Calculated properties

r2SCAN+rVV10 predicts that Na2CaSi4 (R-3m, #166) has a density of 1.95 g cm⁻³, a signed distance to the hull of all other phases (positive above) of 42 meV/atom, a cohesive energy of 3.58 eV per atom and a DOS at the Fermi level of 0.12 per eV per atom. r2SCAN+U predicts that Na2NiO2 (Immm, #71) has a density of 3.73 g cm⁻³ and a signed distance to the hull of all other phases (positive above) of 11 meV/atom. r2SCAN predicts that TiSn3O6 (R3, #146) has a density of 4.91 g cm⁻³, a signed distance to the hull of all other phases (positive above) of 69 meV/atom and a cohesive energy of 5.20 eV per atom. vdW-DF3-opt2 gives LiNdTe5Se (Pmmn) a density of 6.18 g cm⁻³, a signed distance to the hull of all other phases (positive above) of 61 meV/atom and a DOS at the Fermi level of 0.31 per eV per atom. r2SCAN predicts that Ni5Al6O14 (P-1) has a density of 4.88 g cm⁻³, a signed distance to the hull of all other phases (positive above) of 39 meV/atom and a cohesive energy of 5.81 eV per atom. r2SCAN gives thorium disilicide (I4_1/amd, #141) a density of 7.77 g cm⁻³, a signed distance to the hull of all other phases (positive above) of 14 meV/atom, a cohesive energy of 5.71 eV per atom and a DOS at the Fermi level of 0.68 per eV per atom. When it is measured, the density is 7.96 g/cm³ (tetragonal, 289 K). r2SCAN+U gives Ba2U3O11 (Cm, #8) a density of 7.10 g cm⁻³ and a signed distance to the hull of all other phases (positive above) of 11 meV/atom. r2SCAN+rVV10 predicts that barium fluorogermanate (R-3m, #166) has a density of 4.95 g cm⁻³, a signed distance to the hull of all other phases (positive above) of -125 meV/atom and a cohesive energy of 4.84 eV per atom. Experimentally, it has a density of 4.56 g/cm³. r2SCAN gives Ag6GeO4(SO4) (I4_1/amd, #141) a density of 6.55 g cm⁻³, a signed distance to the hull of all other phases (positive above) of -15 meV/atom, a cohesive energy of 3.78 eV per atom and a DOS at the Fermi level of 0.02 per eV per atom. r2SCAN predicts that Sc3HfTiN5 (R3m, #160) has a density of 6.52 g cm⁻³, a signed distance to the hull of all other phases (positive above) of 30 meV/atom, a cohesive energy of 6.81 eV per atom and a DOS at the Fermi level of 0.24 per eV per atom. r2SCAN predicts that MgCd2As2 (I4_1/acd, #142) has a density of 5.29 g cm⁻³, a signed distance to the hull of all other phases (positive above) of 2 meV/atom and a cohesive energy of 2.30 eV per atom. r2SCAN gives ScZr5Be2B10 (P2/m, #10) a density of 5.41 g cm⁻³, a signed distance to the hull of all other phases (positive above) of 22 meV/atom, a cohesive energy of 6.56 eV per atom and a DOS at the Fermi level of 0.22 per eV per atom. r2SCAN predicts that Co3PtAl4 (P4/mmm) has a density of 8.14 g cm⁻³, a signed distance to the hull of all other phases (positive above) of 19 meV/atom, a cohesive energy of 4.94 eV per atom and a DOS at the Fermi level of 0.25 per eV per atom. r2SCAN predicts that MgPd2Sn (Fm-3m, #225) has a density of 8.85 g cm⁻³, a signed distance to the hull of all other phases (positive above) of -19 meV/atom, a cohesive energy of 3.96 eV per atom and a DOS at the Fermi level of 0.33 per eV per atom. r2SCAN+U gives Cu2Pd3O5 (Cccm, #66) a density of 7.42 g cm⁻³ and a signed distance to the hull of all other phases (positive above) of 0 meV/atom. r2SCAN predicts that Sr2Bi2O5 (Pnma, #62) has a density of 6.55 g cm⁻³, a signed distance to the hull of all other phases (positive above) of -26 meV/atom and a cohesive energy of 4.61 eV per atom. When Sr2Bi2O5 (phase not stated) is measured, the density is 6.628 g/cm³ (from XRD lattice parameters). r2SCAN gives Ta2OsIr3Zn2 (P4_2/nnm, #134) a density of 17.61 g cm⁻³, a signed distance to the hull of all other phases (positive above) of 37 meV/atom, a cohesive energy of 6.52 eV per atom and a DOS at the Fermi level of 0.29 per eV per atom. r2SCAN predicts that Cs5BiMo4O16 (C2/c, #15) has a density of 4.78 g cm⁻³, a signed distance to the hull of all other phases (positive above) of -8 meV/atom and a cohesive energy of 5.03 eV per atom. r2SCAN+rVV10 predicts that YCo4Sn3Sb9 (R3, #146) has a density of 7.91 g cm⁻³, a signed distance to the hull of all other phases (positive above) of 44 meV/atom and a cohesive energy of 3.74 eV per atom. r2SCAN+rVV10 predicts that Ba8PtHf7O24 (C2/m, #12) (spin polarisation off) has a density of 8.28 g cm⁻³ and a cohesive energy of 6.94 eV per atom. r2SCAN gives NiCuGaAl (F-43m, #216) a density of 7.38 g cm⁻³, a signed distance to the hull of all other phases (positive above) of 82 meV/atom, a cohesive energy of 4.07 eV per atom and a DOS at the Fermi level of 0.22 per eV per atom. r2SCAN gives MgIr2Sn2 (P-3m1) a density of 11.41 g cm⁻³, a cohesive energy of 4.82 eV per atom and a DOS at the Fermi level of 0.375 per eV per atom. r2SCAN+rVV10 gives GeAsH (P3m1, #156) a density of 4.07 g cm⁻³, a signed distance to the hull of all other phases (positive above) of 105 meV/atom and a cohesive energy of 3.09 eV per atom. r2SCAN+rVV10 predicts that Ba2OSe (P3_121, #152) has a density of 4.65 g cm⁻³, a signed distance to the hull of all other phases (positive above) of 117 meV/atom and a cohesive energy of 5.00 eV per atom. PBEsol gives Sc4O5 (I4/m, #87) a density of 4.21 g cm⁻³, a signed distance to the hull of all other phases (positive above) of 48 meV/atom and a DOS at the Fermi level of 0.31 per eV per atom. r2SCAN predicts that Cu2MgZrO4 (C2/m, #12) has a density of 5.05 g cm⁻³, a signed distance to the hull of all other phases (positive above) of 64 meV/atom and a cohesive energy of 5.59 eV per atom. r2SCAN gives Na4Ag3Al10Si4 (I4/mmm) a density of 3.21 g cm⁻³, a signed distance to the hull of all other phases (positive above) of 12 meV/atom, a cohesive energy of 3.30 eV per atom and a DOS at the Fermi level of 0.14 per eV per atom. r2SCAN+U gives MgTi(BO3)2 (R-3) a density of 3.46 g cm⁻³ and a signed distance to the hull of all other phases (positive above) of 9 meV/atom. r2SCAN predicts that lithium metavanadate (R3c, #161) has a density of 3.73 g cm⁻³, a signed distance to the hull of all other phases (positive above) of 26 meV/atom and a cohesive energy of 5.46 eV per atom. In the lab, LiVO3 (monoclinic, C2/c) shows a density of 3.0005 g/cm³. r2SCAN predicts that KLuMg6Se4S4 (P-3m1) has a density of 3.36 g cm⁻³, a signed distance to the hull of all other phases (positive above) of 29 meV/atom and a cohesive energy of 4.01 eV per atom. r2SCAN predicts that YSb3S6 (Pmn21) has a density of 4.29 g cm⁻³, a signed distance to the hull of all other phases (positive above) of 20 meV/atom and a cohesive energy of 3.76 eV per atom. r2SCAN+D4 predicts that As2Te2Se (R-3m, #166) has a density of 5.99 g cm⁻³ and a signed distance to the hull of all other phases (positive above) of 5 meV/atom.